AM05 run on TiCr2AlC2 (chromium titanium aluminium carbide) (P6_3/mmc, No. 194), strained +3.38% in shear between [11-20] and [0001] finished: average DOS within approximately ±0.4 eV of the Fermi level = 0.688 states/eV per atom, spin polarisation of the electronic states near the Fermi level = 13.22 %, largest atomic spin magnetic moment = 0.707 Bohr magnetons
vdW-DF2 run on SnMo2WSe8 (P3m1, No. 156) finished: average DOS within approximately ±0.4 eV of the Fermi level = 0.292 states/eV per atom
EV93 run on AlCu5Ni6 (Immm, No. 71), -1% strain applied along the [010] axis finished: average DOS within approximately ±0.4 eV of the Fermi level = 1.111 states/eV per atom
PBEsol run on Bi3CuAuCo (P-3m1, No. 164), at the lattice parameters of CoAuCuSn3 finished: average DOS within approximately ±0.4 eV of the Fermi level = 0.515 states/eV per atom